r²SCAN+rVV10//rev-vdW-DF2 predicts that HCl adsorbed on Si-terminated PtSi(011) (axes b < a < c) precovered with 6.3 Cl per nm² (1.58 nm² cell) (remark: the same calculation in rev-vdW-DF2 missed its lab check on clean surfaces) has an adsorption energy (negative values indicate binding) of -0.17 eV and an adsorption energy relative to that on the clean surface (positive = destabilized) of 0.10 eV.